DFT results

With GGA-PBEsol, we obtain for a neutral Pt-on-Al antisite in PtCuAl2 (Fm-3m) (32-atom cell, from the pure elements) a ΔE_f of 0.13 eV.